Formula  Space group  Method  Calculated difference between the minimum direct gap and the fundamental gap with the optimally tuned hybrid functional [eV]
AlAsO₄  Cmmm  an optimally tuned hybrid (PBE-based, with a spin-orbit correction)  0.00
Cs₂CdTiSe₄  Fddd  an optimally tuned hybrid (PBE-based, with a spin-orbit correction)  0.01
LiAgTe  F-43m  an optimally tuned hybrid (PBE-based, with a spin-orbit correction)  0.00
GaGe₂P  R3m  an optimally tuned hybrid (PBE-based, with a spin-orbit correction)  0.13
MgZnTe2  P-4m2  an optimally tuned hybrid (PBE-based, with a spin-orbit correction)  0.00
MgTeSe  P2₁3  an optimally tuned hybrid (PBE-based, with a spin-orbit correction)  0.14
BaPb₃Cl₈  Pm-3m  an optimally tuned hybrid (PBE-based, with a spin-orbit correction)  0.58
La4O4Se3  Amm2  an optimally tuned hybrid (PBE-based, with a spin-orbit correction)  0.01
AgNO₃  R3c  an optimally tuned hybrid (PBE-based, with a spin-orbit correction)  0.18
rhombohedral CsPbF₃  -  an optimally tuned hybrid (PBE-based, with a spin-orbit correction)  0.04
Zr(BO₃)F  Pmma  an optimally tuned hybrid (PBE-based, with a spin-orbit correction)  0.32
TlGeBrF₂  P2₁/m  an optimally tuned hybrid (PBE-based, with a spin-orbit correction)  0.13
YSeCl  Pmmn  an optimally tuned hybrid (PBE-based, with a spin-orbit correction)  0.10
chalcopyrite CuGaS₂  -  an optimally tuned hybrid (PBE-based, with a spin-orbit correction)  0.00
SrZnSi2O6  C2/c  an optimally tuned hybrid (PBE-based, with a spin-orbit correction)  0.09
Tl₃OBr  P6₃/mmc  an optimally tuned hybrid (PBE-based, with a spin-orbit correction)  0.00
Li₂GeWO₆  R3  an optimally tuned hybrid (PBE-based, with a spin-orbit correction)  0.03
TlScOF₂  P4/mmm  an optimally tuned hybrid (PBE-based, with a spin-orbit correction)  0.80
Li2CdSiS4  Pmn21  an optimally tuned hybrid (PBE-based, with a spin-orbit correction)  0.03
Ga4Al2O9  C2/m  an optimally tuned hybrid (PBE-based, with a spin-orbit correction)  0.06
ScGaO₃  C2/m  an optimally tuned hybrid (PBE-based, with a spin-orbit correction)  0.00
MgWO₄  C2/m  an optimally tuned hybrid (PBE-based, with a spin-orbit correction)  0.22
InSeI  R3m  an optimally tuned hybrid (PBE-based, with a spin-orbit correction)  0.00
Ga2IBr  P-1  an optimally tuned hybrid (PBE-based, with a spin-orbit correction)  0.00